compound; case; functional; remark; result
amorphous HfO2 with 6.7 OH per nm²; "H2O adsorbed on a full inhibitor layer of 2,2,6,6-tetramethyl-3,5-heptanedione (enol) (bound by Hthd + OH* → C11H19O2* + H2O; 1.7 per nm²), 1.19 nm² cell"; transition-state theory on ωB97M-V//r²SCAN+rVV10; "r2SCAN+rVV10 missed its lab check on layers' densities and losses; one patch of a glass that a learned potential made"; "Arrhenius activation energy of molecular desorption at 250 °C 1.06 eV; log10(k_des/s⁻¹) for molecular desorption at 150 °C 4.2; log10(k_des/s⁻¹) for molecular desorption at 250 °C 6.6; log10(k_des/s⁻¹) for molecular desorption at 350 °C 8.3; log10(k_des/s⁻¹) for molecular desorption at 450 °C 9.4"
bare W(110); "bis(ethylbenzene)molybdenum adsorbed on a full inhibitor layer of aniline (bound by aniline → C6H6N* + ½ H2; 2.7 per nm²), 1.48 nm² cell"; transition-state theory on r²SCAN+rVV10; "not checked against measurements; a structure isn't fully relaxed; with estimated vibrations"; "Arrhenius activation energy of molecular desorption at 250 °C 0.87 eV; log10 of the prefactor of molecular desorption in s⁻¹ at 250 °C 18.4; log10(k_des/s⁻¹) for molecular desorption at 150 °C 8.0; log10(k_des/s⁻¹) for molecular desorption at 250 °C 10.0; log10(k_des/s⁻¹) for molecular desorption at 350 °C 11.4"
methylated amorphous SiO2 (a model of SiOCH), with 2.8 Si-CH3 and 1.4 OH per nm², carrying the product of O-H* + Ru(acac)2(CO)2 → O-Ru(acac)(CO)2* + Hacac; H2 adsorbed, 1.45 nm² cell; transition-state theory on ωB97M-V//r²SCAN+rVV10; "not checked against measurements; one patch of a glass that a learned potential made; the slab may have a lower form"; "Arrhenius activation energy of molecular desorption at 250 °C 0.41 eV; log10(k_des/s⁻¹) for molecular desorption at 150 °C 10.6; log10(k_des/s⁻¹) for molecular desorption at 250 °C 11.5; log10(k_des/s⁻¹) for molecular desorption at 350 °C 12.1; log10(k_des/s⁻¹) for molecular desorption at 450 °C 12.6"